Computed values

MACE-MPA-0 (machine-learned potential) run on RuRh (#123) finished: mean atomic volume = 14 Å³ per atom
DFT-PBE run on zinc-blende GaSb finished: mean atomic volume = 30 Å³ per atom